Compound & Space group & Case & Functional & Remark & Result \\
\hline
GaP & I4mm, #107 & - & OFR2 & - & electronic DOS in a window of about ±0.2 eV centered on the Fermi energy 0.361 states/eV per atom; mean Fermi velocity ⟨v$_F$⟩ 8.222 10⁵ m/s \\
Mg2PdPtH8 & C2/m & - & hybrid DFT (HSE06) & - & formation energy from the elements -0.2 eV per atom \\
ordered Cd$_{0.25}$Zn$_{0.75}$O & R3m, #160 & -2.4% equibiaxial strain in (11-20) & Hartree-Fock & - & ΔE vs. the undeformed cell 11.19 meV/atom; direction-averaged in-plane stress σ$_{ip}$ (positive for tension) -5.549 GPa \\
Ca$_4$Se$_5$Sr$_2$Te & C2, #5 & - & hybrid DFT (HSE06) & doubtful: it includes the strain energy of another functional's geometry & alloy formation enthalpy from the Immm parent compounds SrCa$_2$Te$_3$ and SrCa$_2$Se$_3$ 13.23 meV/atom \\